Simulation summary

According to LDA, monoclinic RbKAuSb in P2₁/m has a m_e* of 0.27 m_e.
At the rVV10 level, tetragonal SNF in P4̄2₁c (remark: without LO-TO splitting) shows a highest-frequency Γ mode without LO–TO splitting of 1093 cm-1.
At the AM05 level, Sc6BiAs2Se3 in C2/m shows a V/N of 21.0 Å³ per atom.
At the PBEsol level, In4AuSb5 in Imm2 shows a D(E) averaged from about 0.2 eV below to about 0.2 eV above E_F of 0.465 states/eV per atom.
According to HSE06, tetragonal Al₇NP₆ in I4̄m2 (same cell size and shape as Ga₇NP₆) has a theoretical lowest direct band-gap energy E_dir of 2.167 eV.
According to r2SCAN+D3(BJ), KGaSnS4 in I-4 has a lowest zone-centre optic mode frequency (negative when imaginary) of 73.40 cm-1, an average high-frequency dielectric constant of 4.484, a direction-averaged n(0) of 2.118 and a signed birefringence (n_ε − n_ω) of -0.066.
At the PET-OMAD-S (machine-learned potential) level, tetragonal ZnTiN₂ in I4̄2d (shear strain of +1.12% between the [001] and [100] directions) shows a strain-induced change in total energy of 0.293 meV per atom and a τ of 0.770 GPa.
According to PBEsol, orthorhombic Mo₂AsP in Imm2 (remark: without LO-TO splitting) has a highest-frequency Γ mode without LO–TO splitting of 414 cm-1.